Computed values

Formula  Space group  Theory  Cell volume per atom [Å3/atom]
CdAlAsS  R3m  r2SCAN  23.8
rhombohedral CaZnSbH  R-3m  PBEsol  20.3
tetragonal barium orthogermanate  I4/mmm  rigid-ion Morse (force field)  14.6
cubic Sr2TiSnO6  Fm-3m  SevenNet-l3i5 (machine-learned potential)  13.1
monoclinic Y6N5F  C2/m  r2SCAN  14.7
tetragonal PdNiCu  I4mm  EAM (force field)  12.7
cubic antiperovskite Na3SeH  -  r2SCAN  18.2
hexagonal LaH3O3  -  HSE06  10.3